With MACE-MPA-0+D3(BJ) (machine-learned potential), we obtain for In4NP3 in R3m (-2% uniaxial strain along [1-100]) a volume of 22.9 Å³/atom.